DFT results

We ran TM on AsP (P-3m1) (at 2 GPa) and found that its density of states within about 0.2 eV of the Fermi level is 0.161 states/eV per atom and its mean Fermi velocity is 7.572 10⁵ m/s.
We ran r2SCAN meta-GGA on BaSrBiF (P4/nmm, #129) and found that its lattice constant a is 5.164 Å, its lattice constant c is 9.926 Å, its density is 5.683 g/cm³ and its mean distance to the nearest neighbour is 3.041 Å.
We ran r2SCAN meta-GGA on Hg$_{3}$Zn$_{3}$Se$_{5}$Te (P3m1, #156) (remark: without LO-TO splitting) and found that its highest zone-center phonon frequency is 227 cm⁻¹.
We ran SOGGA on BaAgSn (P4/nmm) and found that its volume is 29.8 Å³ per atom.
We ran HSE06 hybrid DFT on HgPbS2 (P-4m2) (at 1.5 GPa) and found that its change in volume is -2.980 %.
We ran rev-vdW-DF2 on LaYRu$_{2}$Co$_{2}$B$_{4}$ (C222, #21) and found that its volume is 13.8 Å³ per atom.
We ran r2SCAN meta-GGA on Y2HfNbSi2 (P-4m2) and found that its resistivity at 300 K is 58.4 μΩ cm.
When KAgAl$_{2}$S$_{4}$ (I-42m, #121) is calculated with evGW0@r²SCAN, the calculated band gap is 3.57 eV.
When K2PbSe2O8 (R-3m) is calculated with r2SCAN meta-GGA, the calculated band gap is 4.32 eV.
We ran BEEF-vdW on Co$_{3}$CdN (Pm-3m, #221) and found that its formation energy is 0.09 eV per atom.
When Ru$_{2}$Ge (Immm, #71) is calculated with AM05, the density of states within about 0.4 eV of the Fermi level is 0.968 states/eV per atom, the shear modulus (Hill average) is 51.28 GPa, the Young's modulus (Hill average) is 144.0 GPa, the highest zone-centre vibration of the computed cell is 277.5 cm⁻¹, the Poisson's ratio (Hill average) is 0.404 and the longitudinal speed of sound in a polycrystal is 5.433 km/s.
We ran AM05 on LaYRhNi (Amm2, #38) and found that its calculated band gap is 0.00 eV.
When Mg5Se2Te3 (I-4m2) is calculated with DFT (PBEsol), the bulk modulus is 40 GPa.
We ran HSE06 hybrid DFT on ordered Ga$_{0.625}$Al$_{0.375}$Sb (P3m1, #156) and found that its calculated smallest direct gap is 0.886 eV.
When MgCrBr$_{6}$ (R-3, #148) is calculated with r2SCAN meta-GGA, the elastic constant C13 is 21.08 GPa, the elastic constant C33 is 59.18 GPa, the elastic constant C44 is 14.89 GPa, the largest spin moment on one atom is 2.823 μB, the Poisson's ratio (Hill average) is 0.280 and the longitudinal speed of sound in a polycrystal is 3.462 km/s.
When Ni5Al (Cmmm) is calculated with PBEsol+DMFT, the largest lasting moment of a d shell in the paramagnet is 0.184 μB, the largest instantaneous moment of a d shell is 1.020 μB and the mass enhancement of the quasiparticles is 1.827.
We ran r2SCAN meta-GGA on Rb2Na2ThO4 (C2/m) and found that its lowest optical phonon at the zone centre (negative if imaginary) is 65.82 cm⁻¹, its mean electronic relative permittivity is 3.009 and its long-wavelength refractive index (mean over directions) is 1.735.
When BaAu$_{2}$ (P6/mmm, #191) is calculated with r2SCAN meta-GGA (remark: without LO-TO splitting), the highest zone-center phonon frequency is 107 cm⁻¹.
We ran DFT (PBEsol) on NbAu$_{2}$ (P6/mmm, #191) (remark: without LO-TO splitting) and found that its highest zone-center phonon frequency is 177 cm⁻¹.
When ordered BaHf$_{0.5}$Zr$_{0.5}$O$_{3}$ (Fm-3m, #225) (5 GPa) is calculated with HSE06 hybrid DFT, the volume is 14.2 Å³ per atom.
When PbZnSeTe (Cc, #9) is calculated with DFT-LDA, the hole mass (harmonic mean over directions) is 0.372 m_e, the shear modulus (Hill average) is 14.43 GPa, the Young's modulus (Hill average) is 38.22 GPa, the Poisson's ratio (Hill average) is 0.324 and the longitudinal speed of sound in a polycrystal is 2.774 km/s.
We ran PET-OMat-S (machine-learned potential) on ordered Cs$_{0.5}$Rb$_{1.5}$Se (P-4m2, #115) and found that its lowest optical phonon at the zone centre (negative if imaginary) is 38.26 cm⁻¹.
When CaLaAgTe$_{3}$ (P2$_{1}$/m, #11) is calculated with r2SCAN meta-GGA, the formation energy is -1.45 eV per atom.
When ZrSc2Al9 (P-3m1) is calculated with revTPSS, the formation energy is -0.47 eV per atom.